Simulation summary

| Formula | Symmetry | System | Functional | Remark | Result |
|---|---|---|---|---|---|
| MgAu2AgAl2 | P-3m1 | - | WC | - | density of states within about 0.2 eV of the Fermi energy 0.256 states/eV per atom |
| CV2 | - | (110) film, about 7 Å thick, with Mo for the outermost V | LDA | - | density of states within about 0.2 eV of the Fermi energy 0.986 states/eV per atom |
| BaPdGa | P213 | (110) surface plane, 9.6 Å film | LDA | - | density of states within about 0.2 eV of the Fermi energy 0.625 states/eV per atom |
| ScZr2Co | Pnma | (110) surface plane, 7.6 Å film | vdW-DF3-opt2 | - | density of states within about 0.2 eV of the Fermi energy 1.328 states/eV per atom |
| WPt5Zn4 | P4/mmm | (110) surface plane, 5.9 Å film | HSE06 | - | density of states within about 0.2 eV of the Fermi energy 0.304 states/eV per atom |
| IrRh2 | I41/amd | (001) surface, 17.1 Å film | r2SCAN+SOC | - | density of states within about 0.2 eV of the Fermi energy 1.277 states/eV per atom |
| AlCu | - | (010) thin film, about 8 Å thick (on the ordered crystal's own axes), with Ti for the outermost Al | r2SCAN | - | density of states within about 0.2 eV of the Fermi energy 0.764 states/eV per atom |
| ScMnSi | P4/nmm | (100) surface plane, 9.4 Å film | HSE06 | - | density of states within about 0.2 eV of the Fermi energy 0.300 states/eV per atom; spin polarisation near the Fermi level 3.25 %; largest local magnetic moment (spin contribution) 3.696 μ_B |
| V5Se4 | I4/m | (101) surface plane, 6.2 Å film | r2SCAN | - | density of states within about 0.2 eV of the Fermi energy 0.615 states/eV per atom |
| Nb2Mo3 | R-3m | (10-11) surface plane, 11.2 Å film | rMS-RPBEl | - | density of states within about 0.2 eV of the Fermi energy 0.799 states/eV per atom |
| TiVCrMn | F-43m | - | PBEsol | - | density of states within about 0.2 eV of the Fermi energy 1.053 states/eV per atom; average band velocity magnitude at EF 3.999 10⁵ m/s |
| Mg2Sc3Pd4 | - | (0001) thin film, about 9 Å thick (on the ordered crystal's own axes), with Y for the outermost Sc | HSEsol | - | density of states within about 0.2 eV of the Fermi energy 0.566 states/eV per atom |
| Fe5Pt | R-3m | (11-20) surface, 3.9 Å film | PBEsol | not the ground state | density of states within about 0.2 eV of the Fermi energy 0.991 states/eV per atom; largest local magnetic moment (spin contribution) 2.994 μ_B |
| HfVSe4 | P21/m | nanosheet, 2 layers | r2SCAN+D3(BJ) | - | density of states within about 0.2 eV of the Fermi energy 0.358 states/eV per atom; spin polarisation near the Fermi level 70.79 %; largest local magnetic moment (spin contribution) 1.368 μ_B |
| Y5InTe4 | I4/m | - | HSE06 | - | density of states within about 0.2 eV of the Fermi energy 0.340 states/eV per atom |
| ScPdGa | P-6m2 | (11-20) surface plane, 10.9 Å film | PBEsol | - | density of states within about 0.2 eV of the Fermi energy 0.743 states/eV per atom |